Computed values

compound & system & theory & remark & initial-state chemical shift of the Zn 1s binding energy from its mean in the defect-free film [eV] & change in the atom's initial-state Zn 1s binding energy on introducing the defect [eV] \\
\hline
glassy InGaZnO4 & Zn atom (bonded to 4 O; 3.66 Å from the defect) at an O vacancy (charge 0; the missing O was bonded to 3 In and 1 Ga; nearest metals In at 1.5 Å, In at 2.1 Å, Ga at 2.5 Å, In at 2.8 Å and Ga at 3.5 Å) & DFT (r2SCAN) & not checked against measurements; a learned potential made the glass; with the core hole its sign may differ & 0.31 & 0.10 \\
amorphous In-Ga-Zn oxide (In:Ga:Zn = 1:1:4) & Zn atom (bonded to 4 O; 3.54 Å from the defect) at an O vacancy holding two H (charge 0; as two H on metals; the missing O was bonded to 1 In and 3 Zn; nearest metals Zn at 1.9 Å, Zn at 2.1 Å, Zn at 2.3 Å, In at 2.6 Å and Zn at 3.1 Å) & DFT (r2SCAN) & not checked against measurements; a learned potential made the glass; with the core hole its sign may differ & 0.09 & -0.04 \\
a-In-Zn-O (cation ratio In:Zn = 1:3) & Zn atom (bonded to 4 O; 3.39 Å from the defect) at an O vacancy holding two H (charge +2; as one H on metal and a hydroxyl; the missing O was bonded to 1 In and 3 Zn; nearest metals Zn at 2.0 Å, Zn at 2.3 Å, Zn at 2.4 Å, In at 2.4 Å and Zn at 3.2 Å) & DFT (r2SCAN) & not checked against measurements; a learned potential made the glass; without the cell's charged background, about 0.2 eV higher per unit of positive charge; with the core hole its sign may differ & 0.45 & 0.36 \\
amorphous In-Ga-Zn oxide (In:Ga:Zn = 5:1:6) & Zn atom (bonded to 5 O; 2.79 Å from the defect) at interstitial H (charge +1; as a hydroxyl; nearest metals Zn at 2.6 Å, Zn at 2.6 Å, In at 2.6 Å, Zn at 2.8 Å and Zn at 2.8 Å) & DFT (r2SCAN) & not checked against measurements; a learned potential made the glass; includes a lasting rearrangement of the glass; without the cell's charged background, about 0.2 eV higher per unit of positive charge; with the core hole its sign may differ & -0.20 & -0.14 \\
amorphous indium gallium zinc oxide with an atomic ratio of In:Ga:Zn = 1:1:2 & Zn atom (bonded to 4 O; 3.91 Å from the defect) at an O vacancy holding one H (charge +1; as H on metal; the missing O was bonded to 1 In, 1 Ga and 2 Zn; nearest metals Zn at 1.9 Å, Ga at 1.9 Å, In at 2.2 Å, Zn at 2.4 Å and In at 3.4 Å) & DFT (r2SCAN) & not checked against measurements; a learned potential made the glass; without the cell's charged background, about 0.2 eV higher per unit of positive charge; with the core hole its sign may differ & 0.17 & 0.04 \\
amorphous Ga-Zn oxide (Ga:Zn = 1:5) & Zn atom (bonded to 4 O; 2.60 Å from the defect) at interstitial H (charge -1; as H on metal; nearest metals Zn at 1.6 Å, Zn at 1.8 Å, Zn at 2.6 Å, Ga at 2.9 Å and Zn at 3.2 Å) & DFT (r2SCAN) & not checked against measurements; a learned potential made the glass; usually not the lowest form at this charge; without the cell's charged background, about 0.2 eV higher per unit of positive charge; with the core hole its sign may differ & -0.76 & -0.09 \\
amorphous indium gallium zinc oxide with an atomic ratio of In:Ga:Zn = 1:3:6 & Zn atom (bonded to 5 O; 3.57 Å from the defect) at an O vacancy (charge 0; the missing O was bonded to 2 Ga and 1 Zn; nearest metals Ga at 1.3 Å, Ga at 1.3 Å, Zn at 3.0 Å, Zn at 3.0 Å and Zn at 3.5 Å) & DFT (r2SCAN) & not checked against measurements; a learned potential made the glass; includes a lasting rearrangement of the glass; with the core hole its sign may differ & -0.06 & -0.08 \\